CaMgTe2 [R-3m]
functional: r2SCAN+SOC
intrinsic electron or hole concentration at 900 K: 5.1e+14 cm⁻³

Sr₂ZnPN [P2₁/m, #11]
functional: r2SCAN+SOC
intrinsic electron or hole concentration at 600 K: 1.2e+15 cm⁻³
intrinsic electron or hole concentration at 900 K: 1.1e+17 cm⁻³

Ag₂Sc₂TiS₆ [P-31m, #162]
functional: HSE06+SOC
intrinsic electron or hole concentration at 600 K: 6.4e+14 cm⁻³
intrinsic electron or hole concentration at 900 K: 8.4e+16 cm⁻³

InSbSe₃ [Cmc2₁, #36]
functional: r2SCAN+SOC
remark: The undoped crystal's own electrons and holes change the coefficient by 10 μV/K or more up to 10¹⁸ per cm³ at 600 K and up to 10¹⁹ at 900 K, and the second set's often at heavier doping and lower temperature too. Those values, of which some even have their sign reversed, hang on the gap, and on giving electrons and holes the same relaxation time. r2SCAN usually makes a gap too narrow. HSE06 gives these bands a gap of 0.58 eV
intrinsic electron or hole concentration at 300 K: 3.5e+15 cm⁻³
intrinsic electron or hole concentration at 600 K: 6e+17 cm⁻³
intrinsic electron or hole concentration at 900 K: 5.2e+18 cm⁻³

GaGeAsS [P3m1, #156]
functional: HSE06+SOC
intrinsic electron or hole concentration at 900 K: 6.6e+15 cm⁻³

RhAsTe [P2₁3, #198]
functional: r2SCAN+SOC
remark: The undoped crystal's own electrons and holes change the coefficient by 10 μV/K or more up to 10¹⁸ per cm³ at 600 K and up to 10¹⁹ at 900 K, and the second set's often at heavier doping and lower temperature too. Those values hang on the gap, and on giving electrons and holes the same relaxation time. r2SCAN usually makes a gap too narrow. HSE06 gives these bands a gap of 0.96 eV
intrinsic electron or hole concentration at 600 K: 3.7e+17 cm⁻³
intrinsic electron or hole concentration at 900 K: 6.4e+18 cm⁻³

Zn₂SnTe₄ [P-42m, #111]
functional: HSE06+SOC
intrinsic electron or hole concentration at 300 K: 6.2e+16 cm⁻³
intrinsic electron or hole concentration at 600 K: 1.7e+18 cm⁻³
intrinsic electron or hole concentration at 900 K: 7.8e+18 cm⁻³

AsP₃ [Cm, #8]
functional: r2SCAN+SOC
remark: The undoped crystal's own electrons and holes change the coefficient by 10 μV/K or more up to 10¹⁹ per cm³ at 300 K, up to 10²⁰ at 600 K and up to 10²⁰ at 900 K, and the second set's often at heavier doping and lower temperature too. Those values, of which some even have their sign reversed, hang on the gap, and on giving electrons and holes the same relaxation time. r2SCAN usually makes a gap too narrow. HSE06 gives these bands a gap of 0.55 eV
intrinsic electron or hole concentration at 300 K: 1.2e+18 cm⁻³
intrinsic electron or hole concentration at 600 K: 1.7e+19 cm⁻³
intrinsic electron or hole concentration at 900 K: 5.2e+19 cm⁻³

SiAsSe₃ [R-3, #148]
functional: r2SCAN+SOC
intrinsic electron or hole concentration at 900 K: 4.2e+16 cm⁻³

La₄PdO₇ [C2/m, #12]
functional: r2SCAN+SOC
remark: The undoped crystal's own electrons and holes change the coefficient by 10 μV/K or more up to 10¹⁸ per cm³ at 600 K and up to 10²⁰ at 900 K, and the second set's often at heavier doping and lower temperature too. Those values, of which some even have their sign reversed, hang on the gap, and on giving electrons and holes the same relaxation time. r2SCAN usually makes a gap too narrow. HSE06 gives these bands a gap of 2.17 eV
intrinsic electron or hole concentration at 600 K: 3.4e+17 cm⁻³
intrinsic electron or hole concentration at 900 K: 5.7e+18 cm⁻³

Dy₂NiAs₂ [P6₃/mmc, #194]
functional: r2SCAN+SOC
remark: The undoped crystal's own electrons and holes change the coefficient by 10 μV/K or more up to 10²¹ per cm³ at 300 K, up to 10²¹ at 600 K and up to 10²¹ at 900 K, and the second set's often at heavier doping and lower temperature too. Those values, of which some even have their sign reversed, hang on the overlap, and on giving electrons and holes the same relaxation time. r2SCAN can close a real gap. In the DFT code and without spin-orbit coupling, HSE06 gives these bands no gap
intrinsic electron or hole concentration at 300 K: 9.3e+20 cm⁻³
intrinsic electron or hole concentration at 600 K: 1e+21 cm⁻³
intrinsic electron or hole concentration at 900 K: 1.1e+21 cm⁻³

Ba₃SbBO₃ [P6₃/mmc, #194]
functional: r2SCAN+SOC
intrinsic electron or hole concentration at 900 K: 4.5e+15 cm⁻³

Sn4TeS3 [Pm]
functional: r2SCAN+SOC
remark: The undoped crystal's own electrons and holes change the coefficient by 10 μV/K or more up to 10¹⁸ per cm³ at 600 K and up to 10¹⁹ at 900 K, and the second set's often at heavier doping and lower temperature too. Those values hang on the gap, and on giving electrons and holes the same relaxation time. r2SCAN usually makes a gap too narrow. HSE06 gives these bands a gap of 0.67 eV
intrinsic electron or hole concentration at 300 K: 4.5e+14 cm⁻³
intrinsic electron or hole concentration at 600 K: 2.9e+17 cm⁻³
intrinsic electron or hole concentration at 900 K: 3.2e+18 cm⁻³

half-Heusler TmNiSb
functional: HSE06
intrinsic electron or hole concentration at 300 K: 1.3e+16 cm⁻³
intrinsic electron or hole concentration at 600 K: 1.8e+18 cm⁻³
intrinsic electron or hole concentration at 900 K: 1.2e+19 cm⁻³

lead sulfide [Pnma, #62]
functional: HSE06+SOC
intrinsic electron or hole concentration at 600 K: 1.3e+14 cm⁻³
intrinsic electron or hole concentration at 900 K: 2.4e+16 cm⁻³

cadmium oxide [R3m, #160]
functional: HSE06+SOC
intrinsic electron or hole concentration at 600 K: 1.5e+15 cm⁻³
intrinsic electron or hole concentration at 900 K: 9.1e+16 cm⁻³

Cu2HgGeSe3S [Cm]
functional: HSE06+SOC
intrinsic electron or hole concentration at 300 K: 3.5e+13 cm⁻³
intrinsic electron or hole concentration at 600 K: 3.8e+16 cm⁻³
intrinsic electron or hole concentration at 900 K: 5.6e+17 cm⁻³

LiAsSe₂ [Cc, #9]
functional: HSE06+SOC
intrinsic electron or hole concentration at 600 K: 8.8e+14 cm⁻³
intrinsic electron or hole concentration at 900 K: 9.3e+16 cm⁻³

Y₂CF₂ [P-3m1, #164]
functional: r2SCAN+SOC
remark: The undoped crystal's own electrons and holes change the coefficient by 10 μV/K or more up to 10¹⁸ per cm³ at 900 K, and the second set's often at heavier doping and lower temperature too. Those values hang on the gap, and on giving electrons and holes the same relaxation time. r2SCAN usually makes a gap too narrow. HSE06 gives these bands a gap of 1.94 eV
intrinsic electron or hole concentration at 900 K: 8e+16 cm⁻³

tin diselenide [R-3m, #166]
functional: r2SCAN+SOC
remark: The undoped crystal's own electrons and holes change the coefficient by 10 μV/K or more up to 10¹⁹ per cm³ at 600 K and up to 10²⁰ at 900 K, and the second set's often at heavier doping and lower temperature too. Those values, of which some even have their sign reversed, hang on the gap, and on giving electrons and holes the same relaxation time. r2SCAN usually makes a gap too narrow. HSE06 gives these bands a gap of 0.95 eV
intrinsic electron or hole concentration at 300 K: 7.5e+14 cm⁻³
intrinsic electron or hole concentration at 600 K: 7.2e+17 cm⁻³
intrinsic electron or hole concentration at 900 K: 9e+18 cm⁻³

NdPdAs [P6₃/mmc, #194]
functional: HSE06
intrinsic electron or hole concentration at 300 K: 4.7e+20 cm⁻³
intrinsic electron or hole concentration at 600 K: 5.3e+20 cm⁻³
intrinsic electron or hole concentration at 900 K: 6.1e+20 cm⁻³

AgZn₂GaTe₄ [I-42m, #121]
functional: r2SCAN+SOC
intrinsic electron or hole concentration at 600 K: 3.8e+14 cm⁻³
intrinsic electron or hole concentration at 900 K: 2.6e+16 cm⁻³

AlSiS [R-3m, #166]
functional: r2SCAN+SOC
remark: The undoped crystal's own electrons and holes change the coefficient by 10 μV/K or more up to 10¹⁸ per cm³ at 900 K, and the second set's often at heavier doping and lower temperature too. Those values hang on the gap, and on giving electrons and holes the same relaxation time. r2SCAN usually makes a gap too narrow. HSE06 gives these bands a gap of 1.47 eV
intrinsic electron or hole concentration at 600 K: 2.4e+15 cm⁻³
intrinsic electron or hole concentration at 900 K: 1.5e+17 cm⁻³

Ca₆Ge₂NF [Fm-3m, #225]
functional: HSE06+SOC
intrinsic electron or hole concentration at 300 K: 1.5e+13 cm⁻³
intrinsic electron or hole concentration at 600 K: 3.2e+16 cm⁻³
intrinsic electron or hole concentration at 900 K: 6e+17 cm⁻³